DFT results

At the HSE06 on r2SCAN geometries level, an In atom (neighbours O at 2.15, 2.18, 2.23, 2.24, 2.27 and 2.36 Å; nearest metal Ga at 3.22 Å; 2.99 Å from the defect) at interstitial H (charge +1; as a hydroxyl; nearest metals In at 2.6 Å, In at 2.7 Å, In at 2.8 Å, In at 2.9 Å and In at 3.0 Å) in In-Ga-O in the amorphous phase (In:Ga at. ratio 3:1) (remark: such values missed their lab check, which had only other elements; a learned potential made the glass; includes a lasting rearrangement of the glass) shows a ¹¹⁵In quadrupole coupling C_Q (eQV_zz/h) of 225 MHz and an EFG asymmetry parameter η of 0.28.
According to ωB97X-D3(BJ), gaseous Ni(CNMe) (name: (methyl isocyanide)nickel) has a distance from central Ni to ligand C of 1.712 Å.